DFT results

According to r2SCAN meta-GGA, Zr2FeNi (space group Amm2) has a volume of 17 Å³ per atom.
According to r2SCAN meta-GGA, BaGd2PdO5 (space group P4/mbm) has an electron density of states mass of 5.7 m_e, an effective density of conduction states at 300 K of 3.4e+20 per cm³, a distance to the next conduction band of its spin of 0.02 eV, a hole mass of 3.2 m_e, a hole density of states mass of 5.7 m_e and an effective density of valence states at 300 K of 3.4e+20 per cm³.
According to r2SCAN meta-GGA, La2Mg3Ag2 (space group C2/m) has a colour CIELAB (L*) of 84, a colour CIELAB (a*) of 0.00, a colour CIELAB (b*) of 4 and a colour CIELAB (C*) of 4.
At the r2SCAN meta-GGA level, Ti5Ge (space group P-62m) shows a volume of 17 Å³ per atom.
At the r²SCAN+rVV10 level, C15H10ClNOS2 (space group P-1) shows a mean electron mass of 11.00 electron masses.
At the r²SCAN+U level, SrCo3O6 (space group C2/m) shows a largest spin moment within a sphere of 1.04 μB.
At the r2SCAN meta-GGA level, Sc5Mg4Pt4 (space group I4/m) shows an interband ε2 (0.5 eV) of 76, an interband ε2 (0.75 eV) of 47, an interband ε2 (1 eV) of 39, an interband ε2 (1.25 eV) of 27, an interband ε2 (1.5 eV) of 20 and an interband ε2 (2 eV) of 16.
According to r2SCAN meta-GGA, Hf3Pt4Si4 (space group Immm) has an electrons per atom (filled shells, Hf 5d) of 3.1, a band centre from the Fermi level (filled shells, Hf 5d) of -3.22 eV, an electrons per atom (filled shells, Pt 5d) of 8.9, a band centre from the Fermi level (filled shells, Pt 5d) of -4.84 eV, an electrons per atom (filled shells, Si 3p) of 3.0 and a band centre from the Fermi level (filled shells, Si 3p) of -4.70 eV.
According to r2SCAN meta-GGA, FeNi14Pd (space group Amm2) has a nearest neighbours (Ni–Ni) of 2.44 Å, a nearest neighbours (Fe–Ni) of 2.48 Å and a nearest neighbours (Ni–Pd) of 2.49 Å.
At the r2SCAN meta-GGA level, Zr3Ni2Rh2As4 (space group Pm) shows a states at the Fermi level of 0.73 per eV per atom.
At the r²SCAN+rVV10 level, Hg3Te2S (space group Cmc21) shows an electrons per atom (filled shells, S 3p) of 5.0 and a band centre from the Fermi level (filled shells, S 3p) of -3.15 eV.
At the r2SCAN meta-GGA level, Ba4Pt (space group Pm-3m) shows a states at the Fermi level per eV per atom of its element (Ba 5d) of 0.85 and a states at the Fermi level per eV per atom of its element (Pt 5d) of 0.044.
At the r2SCAN meta-GGA level, IrPd7Pt4 (space group P-3m1) shows a plasma frequency of 6.01 eV, a rms Fermi velocity of 3.69 ×10⁵ m/s, a resistivity times mean free path of 6.09 ×10⁻¹⁶ Ω m², a lowest plasma frequency of 4.21 eV, a highest plasma frequency of 6.73 eV and a resistivity times mean free path along best axis of 4.92 ×10⁻¹⁶ Ω m².
According to r²SCAN+U, cobalt metaphosphate (space group C2/c) has a mean Bader basin volume (Co) of 9.3 Å³, a mean Bader basin volume (P) of 2.8 Å³ and a mean Bader basin volume (O) of 14.5 Å³.
According to r2SCAN meta-GGA, YRu2 (space group Fd-3m) has a mean Bader basin volume (Y) of 14.3 Å³ and a mean Bader basin volume (Ru) of 19.4 Å³.
At the r²SCAN+rVV10 level, K2CaZrSe4 (space group P2/m) shows a field gradient Vzz (Ca) of 0.91 ×10²¹ V/m², a field gradient's asymmetry (Ca) of 0.57, a quadrupole coupling size (Ca) of 0.900 MHz, a highest NQR line (Ca) of 0.186 MHz, a field gradient Vzz (Zr) of -6.49 ×10²¹ V/m² and a field gradient's asymmetry (Zr) of 0.20.
According to r²SCAN shifted to the HSE06 gap+SOC, CsPbScCl6 (space group P312) has a refractive index at 589 nm (across c) of 1.80 and a refractive index at 589 nm (along c) of 1.73.
According to r2SCAN meta-GGA, La2PH3 (space group P-3m1) has an electron density of states mass of 0.94 m_e, an effective density of conduction states at 300 K of 2.3e+19 per cm³, a distance to the next conduction band of 1.32 eV, a hole mass of 1.1 m_e, a hole density of states mass of 2.9 m_e and an effective density of valence states at 300 K of 1.2e+20 per cm³.
At the r²SCAN+rVV10 level, zirconium ditelluride (space group C2/m) shows a volume of 31 Å³ per atom.
According to r2SCAN meta-GGA, YPt4Au8 (space group I4/mmm) has a plasma frequency of 4.38 eV, a rms Fermi velocity of 6.11 ×10⁵ m/s, a resistivity times mean free path of 17.3 ×10⁻¹⁶ Ω m², a lowest plasma frequency of 3.90 eV, a highest plasma frequency of 4.60 eV and a resistivity times mean free path along best axis of 16.1 ×10⁻¹⁶ Ω m².
At the r2SCAN meta-GGA level, GdAuSn (space group P63mc) shows a states at Fermi level with spin-orbit coupling of 0.11 per eV per atom.
At the r2SCAN meta-GGA level, TaRh2Zn (space group Fm-3m) shows a mean Bader basin volume (Ta) of 12.8 Å³, a mean Bader basin volume (Rh) of 17.2 Å³ and a mean Bader basin volume (Zn) of 11.2 Å³.
According to HSE06 hybrid DFT, PbCd2NpO6 (space group R3) has a calculated band gap of 2.9 eV.
According to r2SCAN meta-GGA, V4W (space group R-3m) has a bulk modulus of 186 GPa.